Within DFT-LDA, the (110) surface of Fe3CoB2 [Fmm2] (3.5 Å film) is found to have a density of states within about 0.2 eV of the Fermi energy of 0.984 states/eV per atom, a spin polarization near the Fermi level of -38.42 % and a max. atomic spin moment ms of 2.166 μ_B.